Simulation summary

According to DD-RSH-CAM, rhenium incorporated on the gallium sublattice in luzonite AlGa3As4 [P-43m] (ordered phase of the alloy) has a lowest thermodynamically stable charge state of -1 e.
According to DD-RSH-CAM, Re on Ga's site in GaAlSb2 [P-4m2] (an ordered alloy) (remark: a charge may not be stable) has a lowest thermodynamically stable charge state of -1 e.
At the DD-RSH-CAM level, Cl on N's site in Si2ON2 [Cmc21] (remark: a charge may not be stable; the carriers may be the host's own) shows a lowest thermodynamically stable charge state of -3 e.
According to HSE, palladium incorporated on the zinc sublattice in ZnMgSe2 [P-4m2] (ordered phase of the alloy) (remark: a charge may not be stable) has a lowest thermodynamically stable charge state of -2 e.
According to r2SCAN with HSE06 band edges, chromium incorporated on the zirconium sublattice in orthorhombic lead(II) zirconate (remark: a charge may not be stable; a further charge may be stable; this method missed its lab check) has a lowest thermodynamically stable charge state of -4 e.
According to HSE, nitrogen at an interstitial site in AlGa3P4 [P-43m] (ordered phase of the alloy) (remark: a lower state may be missing; this method missed its lab check) has a lowest thermodynamically stable charge state of -1 e.
According to HSE, C on Al's site in MgAl2O4 spinel [Fd-3m] (remark: a further charge may be stable; this method missed its lab check) has a lowest thermodynamically stable charge state of -3 e.
According to HSE, W on C's site in Si2CN4 [Aea2] (remark: a charge may not be stable; a further charge may be stable; the carriers may be the host's own) has a lowest thermodynamically stable charge state of -4 e.
At the r2SCAN with HSE06 band edges level, argon at an interstitial site in wurtzite beryllium monoxide [P63mc] (remark: the carriers may be the host's own; a lower state may be missing; a further charge may be stable; a charge may not be stable) shows a lowest thermodynamically stable charge state of -4 e.
At the r2SCAN with HSE06 band edges level, gold incorporated on the lanthanum sublattice in rhombohedral perovskite lanthanum aluminium oxide (remark: a charge may not be stable; a further charge may be stable) shows a lowest thermodynamically stable charge state of -4 e.
According to DD-RSH-CAM, boron incorporated on the oxygen sublattice in zircon (ZrSiO4) (remark: the carriers may be the host's own; a charge may not be stable; a further charge may be stable) has a lowest thermodynamically stable charge state of -3 e.
At the HSE level, carbon incorporated on the aluminum sublattice in rhombohedral aluminium trifluoride (remark: a charge may not be stable; this method missed its lab check) shows a lowest thermodynamically stable charge state of -5 e.
At the HSE level, magnesium at an interstitial site in Ge4Se3S [P-1] (ordered phase of the alloy) (remark: a further charge may be stable; a lower state may be missing; the guest may have taken a host atom's site; this method missed its lab check) shows a lowest thermodynamically stable charge state of 0.00 e.
At the r2SCAN with HSE06 band edges level, platinum at an interstitial site in Al3GaP4 [P-43m] (ordered phase of the alloy) (remark: a lower state may be missing) shows a lowest thermodynamically stable charge state of 0.00 e.
According to r2SCAN with HSE06 band edges, platinum at an interstitial site in cubic boron monoarsenide (remark: a lower state may be missing; a further charge may be stable) has a lowest thermodynamically stable charge state of 0.00 e.
At the DD-RSH-CAM level, carbon incorporated on the sulfur sublattice in Ge4SeS3 [P-1] (alloy with ordered site occupancy, 2i crystallographic site with 3 adjacent germanium atoms, 2.43 Å away on average) (remark: a further charge may be stable) shows a lowest thermodynamically stable charge state of -2 e.
According to r2SCAN with HSE06 band edges, platinum at an interstitial site in IGZO (ZnInGaO4) [R3m] (remark: a further charge may be stable; a lower state may be missing) has a lowest thermodynamically stable charge state of 0.00 e.